First-principles data

When a C_Ca center in cubic calcium difluoride is calculated with r2SCAN (remark: this charge state isn't settled), the minimum C–F interatomic distance in charge state +2 is 1.31 Å, the magnitude of the C displacement from its lattice site for defect charge +2 is 0.76 Å, the minimum C–F interatomic distance in charge state 0 is 1.31 Å, the magnitude of the C displacement from its lattice site for defect charge 0 is 1.22 Å, the minimum C–F interatomic distance in charge state -1 is 1.31 Å and the magnitude of the C displacement from its lattice site for defect charge -1 is 1.47 Å.